We ran r²SCAN on Ba2Si5N8 (space group Pmn2_1, No. 31) and found that its largest shear thickness coupling k2 is 0.3 %, its largest clamped film e31f is 0.24 C/m² and its largest harvesting figure is 0.5 GPa.
Experiment gives PbZr0.5Ti0.5O3 (alloy) a spontaneous polarisation of 35.7 μC/cm² (film, on platinum, annealed at 700 C). We ran r²SCAN on Pb2ZrTiO6 (space group P4mm) and found that its spontaneous polarisation is 91.7 μC/cm², its switching barrier upper bound is 49.5 meV/atom, its polar well depth upper bound is 49.5 meV/atom, its ideal switching field upper bound is 9.7 MV/cm and its non-polar reference's energy above the crystal is 49.5 meV/atom.
We ran r²SCAN on MgTi2O2(PO4)2 (space group P2_1/c, No. 14) and found that its vibrational free energy (50 K) is 91 meV/atom, its vibrational free energy (100 K) is 90 meV/atom, its vibrational free energy (200 K) is 84 meV/atom, its vibrational free energy (298 K) is 72 meV/atom, its vibrational free energy (600 K) is 4 meV/atom and its vibrational free energy (1000 K) is -138 meV/atom.
We ran HSE06+SOC on CB electrons in HfZrS6 (space group Pm, No. 6) and found that its Seebeck coefficient at 300 K (doping 1e+18 per cm³) is -532 μV/K, its Seebeck coefficient at 300 K (doping 1e+19 per cm³) is -334 μV/K, its Seebeck coefficient at 300 K (doping 1e+20 per cm³) is -142 μV/K and its Seebeck coefficient at 300 K (doping 1e+21 per cm³) is -24 μV/K.
We ran r²SCAN on YSc3O6 (space group P2_1/m, No. 11) (300 K) and found that its frequency below which heat is carried (50%) is 92 cm-1 and its frequency below which heat is carried (90%) is 256 cm-1.
We ran r²SCAN on La5Pt2O12 (space group C2/m, No. 12) and found that its volume is 15 Å³/atom.
We ran r²SCAN on NbIrSn (space group F-43m, No. 216) (remark: without LO-TO splitting) and found that its top optical phonon is 194 cm-1.
When MgZnMn2O6 (space group R3) is calculated with r2SCAN+U, the rms displacement at 298 K (O, c) is 0.072 Å and the rms displacement at 298 K (O, perpendicular to c) is 0.067 Å.
When KAl2Br7 (space group P21/c) is calculated with r2SCAN+rVV10 (remark: without LO-TO splitting), the top optical phonon is 459 cm-1.
We ran r2SCAN+SOC on Al2GeSe (space group I-42d, No. 122) and found that its undoped Seebeck coefficient (900 K) is -299 μV/K.
We ran r2SCAN+rVV10 on MgHgTe2 (space group I-42d) and found that its highest phonon frequency is 269 cm-1, its highest longitudinal phonon frequency at gamma is 269 cm-1, its mean phonon frequency is 122 cm-1, its Debye temperature of the mean phonon frequency is 234 K, its widest phonon gap is 103 cm-1 and its zero point energy is 22.7 meV/atom.
When stannite copper magnesium tin sulfide is calculated with r2SCAN+SOC (remark: The undoped crystal's own electrons and holes change the coefficient by 10 μV/K or more up to 10¹⁸ per cm³ at 600 K and up to 10¹⁹ at 900 K, and the second set's often at heavier doping and lower temperature too. Those values, of which some even have their sign reversed, hang on the gap, and on giving electrons and holes the same relaxation time. r2SCAN usually makes a gap too narrow. HSE06 gives these bands a gap of 1.47 eV), the undoped Seebeck coefficient with scattering by density of states (300 K) is -997 μV/K, the undoped Seebeck coefficient with scattering by density of states (600 K) is -488 μV/K and the undoped Seebeck coefficient with scattering by density of states (900 K) is -312 μV/K.
When AgTeO3 (space group P2_1/m, No. 11) is calculated with HSE06, the electronic permittivity is 4.57, the refractive index is 2.14, the birefringence is 0.127, the reflectance below the gap is 0.132 and the electronic polarisability is 8.97 Å³ per formula unit.
When rubidium dysprosium sulfate (space group Pnna, No. 52) (600 K) is calculated with r²SCAN, the cubic forces at classical thermal displacements percent of harmonic is 19, the four phonon percent of heat carrying phonons scattering is 18 and the tunnelling percent of conductivity is 34.
When Ge4SeS3 (space group Pm, No. 6) is calculated with r2SCAN+rVV10, the highest mode slope is 6.5 cm-1/GPa, the highest mode Gruneisen parameter is 0.42, the least Gruneisen parameter of modes from 50 cm-1 is 0.08 and the bulk modulus is 21 GPa.
We ran r2SCAN+SOC on electrons in Ba2CaSnS4 (space group P2/m) and found that its highest power factor over relaxation time (300 K) is 10 ×10¹⁰ W/(m K² s), its highest power factor over relaxation time (600 K) is 29 ×10¹⁰ W/(m K² s) and its highest power factor over relaxation time (900 K) is 53 ×10¹⁰ W/(m K² s).